Calculated properties

LaYTi2O5S2 (P4/nmm) | r²SCAN | formation energy per atom -3.19 eV per atom
LiCuGe2Te3 (Cm) | HSE (remark: without LO-TO splitting) | ω_max(Γ) 359 1/cm
TiNbO4 (Pc) | r2SCAN+U | shear modulus G 74 GPa | Young's modulus E 197 GPa
Nb7O12F9 (R3) | r2SCAN+rVV10 (remark: the magnetic order is undecided) | net magnetization 0.00 Bohr magnetons per atom
LaSi3O2 (P-3m1) | r²SCAN | volume per atom 17.9 Å3/atom
TbDyTe2 (R-3m) | r²SCAN (remark: 4f levels left out) | calculated band-gap energy 0.00 eV
TlPb3Cu2GaSiO8 (P-1) | r2SCAN+U | crystal density 7.02 g cm⁻³ | energy above the lowest-energy combination of other phases 60 meV atom⁻¹
Ni3Ga3Si4 (Im-3m), (321) surface plane, spin-restricted | r²SCAN | specific surface energy 1.15 J m-2